Computed values

transition-state theory on rev-vdW-DF2//r²SCAN+rVV10 run on bare (110) face of molybdenum, reaction Mo(PhEt)2 → C16H19Mo* + H* (by C-H scission; Mo(PhEt)2 = bis(ethylbenzene)molybdenum), 1.12 nm² supercell, gas pressure 10 Pa (remark: this method missed its lab check on sticking probabilities; a lower path may exist; crowded by its periodic images) finished: log10(k_rev/s⁻¹) at 250 °C = 0.3
transition-state theory with Eckart tunneling on PBE0-D3(BJ)//ωB97X-D3(BJ) run on gas-phase ligand-exchange reaction Ni(CH2CHCH2)2 + SiH2Cl2 → Ni(CH2CHCH2)Cl + SiH2ClCH2CHCH2 (remark: not checked against measurements) finished: decadic logarithm of the reaction rate constant in cm³ per molecule per second at 100 °C in the high-pressure limit = -25.2, decadic logarithm of the reaction rate constant in cm³ per molecule per second at 200 °C in the high-pressure limit = -23.1, decadic logarithm of the reaction rate constant in cm³ per molecule per second at 300 °C in the high-pressure limit = -21.7, decadic logarithm of the reaction rate constant in cm³ per molecule per second at 400 °C in the high-pressure limit = -20.7
RPBE-D3//r²SCAN+rVV10 run on AlMe2Cl adsorbed on bare α-Al2O3(1-102), coverage 0.82 per nm², intact (remark: not checked against measurements; counts from the monomer, though the vapour can be largely dimers) finished: E_ad (negative values indicate attraction to the surface) = -2.59 eV
RPBE ΔSCF on r²SCAN+rVV10 geometries run on pristine NiAl(110), C atom (bonded to H, O and 2 C) of intact adsorbed iPrOH, coverage 1.08 × 10¹⁴ cm⁻² (remark: not checked against measurements; the hole is probably overscreened in this small cell) finished: core-level C 1s binding-energy shift (relative to C bonded to H, O and 2 C in gaseous iPrOH, after adding the adsorbate-free surface's work function) = -0.69 eV
optB88-vdW//r²SCAN+rVV10 run on a-SiO2 slab with 4.1 surface OH per nm², reaction C6H4N3* + H2 → benzotriazole + H* at a full inhibitor layer of benzotriazole (bound by benzotriazole + OH* → C6H4N3* + H2O; 2.1 per nm²), surface cell area 1.45 nm² (remark: r2SCAN+rVV10 missed its lab check on layers' densities and losses; one patch of a glass that a learned potential made; the slab has a lower form) finished: activation energy E_a referenced to the adsorbed state = 1.69 eV, transition-state energy relative to the separated reactants = 1.57 eV, final-state energy with products adsorbed, relative to reactants at infinite separation = 0.13 eV, ΔE_rxn (separated reactants → separated products) = 1.16 eV, energy of desorption of the volatile product = 1.02 eV
HSE06 hybrid DFT run on Al2O3 on InGaZn4O7 (both amorphous), O atom (bonded to 3 Al at 1.77 to 1.94 Å; 4.7 Å from the defect's centre; 3.6 Å into the amorphous Al2O3 from the interface) at an O vacancy with added 2 H (charge +4; 0.1 Å into the amorphous InGaZn4O7 from the interface) in a stack (remark: one small model of the interface; includes a wider rearrangement of the stack; the passivant doesn't stay bonded at the defect) finished: net charge on O from ground-state IAO population analysis = -0.89 e
RPBE//rev-vdW-DF2 run on reaction TiCpCl2* → TiCpCl* + Cl* on N/Ti-terminated TiN(100) finished: E_TS − E_IS, with the adsorbed reactant as initial state = 0.71 eV
PBE0-D4//rev-vdW-DF2 run on solid Ta4F20, molecular crystal, space group C2/m, 1 formula unit per primitive cell (remark: the same calculation in rev-vdW-DF2 missed its lab check on differences between like compounds; melting and decomposition are ignored; a very soft mode may overstate the entropy and pressure) finished: log₁₀[p_vap(0 °C)/Pa] = 3.1, log₁₀[p_vap(25 °C)/Pa] = 4.6, log₁₀[p_vap(50 °C)/Pa] = 5.8, log₁₀[p_vap(100 °C)/Pa] = 7.8, sublimation point at 1 Torr = 259 K